Tl8Al in I4/mmm / PET-OMat-S (machine-learned potential) / elastic constant C44 7.77 GPa / Poisson's ratio (Hill average) 0.398
Sr4RhAg3 in R-3m / PET-OMat-S (machine-learned potential) / elastic constant C44 15.41 GPa / Poisson's ratio (Hill average) 0.302 / longitudinal speed of sound in a polycrystal 3.116 km/s / transverse speed of sound in a polycrystal 1.661 km/s / elastic Debye temperature 180.5 K
Mg2Hg3Te5 in I-4m2 / PET-OMat-S+D3(BJ) (machine-learned potential) / elastic constant C44 17.49 GPa / Poisson's ratio (Hill average) 0.359 / longitudinal speed of sound in a polycrystal 2.933 km/s / transverse speed of sound in a polycrystal 1.375 km/s / elastic Debye temperature 141.9 K
In4GeBi2Te in I-42m / r2SCAN meta-GGA / elastic constant C44 23.84 GPa / Poisson's ratio (Hill average) 0.296 / longitudinal speed of sound in a polycrystal 3.180 km/s / transverse speed of sound in a polycrystal 1.710 km/s / elastic Debye temperature 172.8 K
WNbSi3C5 in P3m1 / PET-OMat-S (machine-learned potential) / elastic constant C44 63.43 GPa / Poisson's ratio (Hill average) 0.301 / longitudinal speed of sound in a polycrystal 7.269 km/s / transverse speed of sound in a polycrystal 3.877 km/s / elastic Debye temperature 567.1 K
Ni4Ag3 in I4/mmm / PET-OMat-S (machine-learned potential) / elastic constant C44 67.65 GPa / Poisson's ratio (Hill average) 0.352 / longitudinal speed of sound in a polycrystal 4.454 km/s / transverse speed of sound in a polycrystal 2.126 km/s / elastic Debye temperature 297.6 K
SrRh2Si2 in I4/mmm / PET-OMat-S (machine-learned potential) / elastic constant C44 70.33 GPa / highest zone-centre vibration of the computed cell 342.4 cm⁻¹ / Poisson's ratio (Hill average) 0.193 / longitudinal speed of sound in a polycrystal 5.036 km/s / transverse speed of sound in a polycrystal 3.107 km/s / elastic Debye temperature 387.6 K
MgCdSe2 in P-6m2 / DFT (PBEsol) / elastic constant C44 20.15 GPa / Poisson's ratio (Hill average) 0.372 / longitudinal speed of sound in a polycrystal 3.960 km/s / transverse speed of sound in a polycrystal 1.786 km/s / elastic Debye temperature 202.9 K
NbCu3 in Fm-3m / DFT (PBEsol) / elastic constant C44 104.5 GPa / Poisson's ratio (Hill average) 0.365
LaIrH6 in R-3m, in the LaCrH6 lattice / DFT (PBEsol) / elastic constant C44 43.20 GPa / Poisson's ratio (Hill average) 0.236 / longitudinal speed of sound in a polycrystal 4.243 km/s / transverse speed of sound in a polycrystal 2.495 km/s / elastic Debye temperature 396.5 K
SO3 in R-3c / DFT (PBEsol) / elastic constant C44 287.2 GPa / Poisson's ratio (Hill average) 0.087 / longitudinal speed of sound in a polycrystal 10.42 km/s / transverse speed of sound in a polycrystal 7.008 km/s / elastic Debye temperature 1150 K
Fe9Al2Pt in P-3m1 / MACE-MPA-0 (machine-learned potential) / elastic constant C44 43.23 GPa / Poisson's ratio (Hill average) 0.360 / longitudinal speed of sound in a polycrystal 5.054 km/s / transverse speed of sound in a polycrystal 2.363 km/s / elastic Debye temperature 343.0 K
SnGeS2 in R-3m / PET-OMAD-S (machine-learned potential) / elastic constant C44 51.93 GPa / Poisson's ratio (Hill average) 0.301 / longitudinal speed of sound in a polycrystal 4.501 km/s / transverse speed of sound in a polycrystal 2.402 km/s / elastic Debye temperature 288.6 K
Ti2PSn in P63/mmc / PET-MAD-S 1.6 (machine-learned potential) / elastic constant C44 111.4 GPa / Poisson's ratio (Hill average) 0.276 / longitudinal speed of sound in a polycrystal 5.676 km/s / transverse speed of sound in a polycrystal 3.156 km/s / elastic Debye temperature 400.2 K
SrPtTeO6 in P312 / SevenNet-l3i5 (machine-learned potential) / elastic constant C44 38.26 GPa / Poisson's ratio (Hill average) 0.321 / longitudinal speed of sound in a polycrystal 4.788 km/s / transverse speed of sound in a polycrystal 2.457 km/s / elastic Debye temperature 334.2 K
CdBeSSe in R3m / PET-OMat-S (machine-learned potential) / elastic constant C44 16.27 GPa / Poisson's ratio (Hill average) 0.337 / longitudinal speed of sound in a polycrystal 4.407 km/s / transverse speed of sound in a polycrystal 2.187 km/s / elastic Debye temperature 262.5 K
Ag3Ni3Al in R3m / SevenNet-l3i5 (machine-learned potential) / elastic constant C44 22.63 GPa / Poisson's ratio (Hill average) 0.381 / longitudinal speed of sound in a polycrystal 4.019 km/s / transverse speed of sound in a polycrystal 1.762 km/s / elastic Debye temperature 242.3 K
Fr2SnH6 in P-3m1 / PET-MAD-S 1.6+D3(BJ) (machine-learned potential) / elastic constant C44 9.11 GPa / Poisson's ratio (Hill average) 0.279 / longitudinal speed of sound in a polycrystal 2.310 km/s / transverse speed of sound in a polycrystal 1.279 km/s / elastic Debye temperature 154.6 K
HfZrVSe6 in P3m1 / PET-OMat-S (machine-learned potential) / elastic constant C44 4.15 GPa / Poisson's ratio (Hill average) 0.406 / longitudinal speed of sound in a polycrystal 2.128 km/s / transverse speed of sound in a polycrystal 0.848 km/s / elastic Debye temperature 98.53 K
Pd / r2SCAN meta-GGA / elastic constant C44 63.75 GPa / Poisson's ratio (Hill average) 0.395 / longitudinal speed of sound in a polycrystal 4.540 km/s / transverse speed of sound in a polycrystal 1.894 km/s / elastic Debye temperature 258.8 K [measured: C44 = 70.8 GPa (fcc, single crystal), Poisson's ratio = 0.39 (296 K, annealed), longitudinal speed of sound = 4.64 km/s (cubic, 0 K), transverse speed of sound = 1900 m/s, or 1.9 km/s (fcc), Debye temperature = 274 K (bulk value)]
Sc3Pt2In in P4/mmm / PET-OMat-S (machine-learned potential) / elastic constant C44 49.63 GPa / Poisson's ratio (Hill average) 0.321 / longitudinal speed of sound in a polycrystal 4.128 km/s / transverse speed of sound in a polycrystal 2.118 km/s / elastic Debye temperature 261.7 K
Sc2FeCo3 in R-3m / MACE-MPA-0 (machine-learned potential) / elastic constant C44 46.79 GPa / Poisson's ratio (Hill average) 0.329 / longitudinal speed of sound in a polycrystal 5.655 km/s / transverse speed of sound in a polycrystal 2.853 km/s / elastic Debye temperature 396.1 K
Fe7Pd in I4/mmm / EAM (force field) / elastic constant C44 111.0 GPa / Poisson's ratio (Hill average) 0.314 / longitudinal speed of sound in a polycrystal 5.676 km/s / transverse speed of sound in a polycrystal 2.958 km/s / elastic Debye temperature 430.4 K
GaIn3AlN5 in R3m / DFT (PBEsol) / elastic constant C44 52.54 GPa / Poisson's ratio (Hill average) 0.314 / Vickers hardness (empirical estimate) 9.745 GPa / longitudinal speed of sound in a polycrystal 6.185 km/s / transverse speed of sound in a polycrystal 3.218 km/s / elastic Debye temperature 448.9 K